Computed values

Q: What does r²SCAN give for Zr3IrPd2 in Cmmm?
A: The ⟨q_Bader⟩(Zr) is 1.55 e, the ⟨q_Bader⟩(Ir) is -2.07 e and the ⟨q_Bader⟩(Pd) is -1.30 e.